First-principles data

Formula; Symmetry; System; Functional; Remark; Result
AuCu₈; -; (101)-cut slab, roughly 10 Å in thickness, a {311} face of the cubic parent, outermost copper substituted with palladium; HSE06 hybrid DFT; -; calculated energy band gap 0.0 eV
Y₈O₃N; C222, #21; -; DFT (PBEsol); -; "average DOS within approximately ±0.4 eV of the Fermi level 0.718 states/eV per atom; mixing enthalpy with respect to I41/amd Y₂O and I41/amd Y₂N -11.82 meV atom⁻¹"
Ca2Cu3ZnGa4; P-4m2; neutral Ga-on-Cu antisite (5-fold site), 30-atom cell, from the pure elements; r2SCAN meta-GGA; -; formation enthalpy -0.3 eV
BaNbP₂O₈; P3̄m1, #164; -; DFT-LDA; doubtful: it includes the strain energy of another functional's geometry; E_form -2.9 eV atom⁻¹